1. HfSe2 (No. 14), +2% biaxial strain in the (100) plane: GGA-PBE (remark: doubtful) static k value 25.7 [expt.: unstrained HfSe2 (P-3m1): static permittivity 38.2 (in the basal plane, infrared reflectivity)]
2. Mg3ZnO4 (P4/mmm): GGA-PBE static k value 13.7